First-principles data

compound & symmetry & case & functional & remark & result \\
\hline
Ba$_{2}$OsInO$_{6}$ (barium osmium indium oxide) & Fm$\bar{3}$m, no. 225 & potassium substitutional on barium (K$_{\mathrm{Ba}}$), 1 in 6 & HSEsol & not the ground state & theoretical widest band gap in the vicinity of the Fermi level 1.452 eV; theoretical electronic gap between occupied and empty levels 0.000 eV; net spin magnetisation per cell 8 μ_B; max. atomic spin moment m$_{s}$ 1.571 μ_B \\
Ti$_{2}$TaNi$_{2}$Al$_{5}$ intermetallic & P4/mbm, no. 127 & neutral aluminum vacancy (V$_{\mathrm{Al}}$) (next to 4 Al, 4 Ni and 4 Ti), 40-atom cell & PBEsol & - & average DOS within approximately ±0.4 eV of the Fermi level 0.622 states/eV per atom \\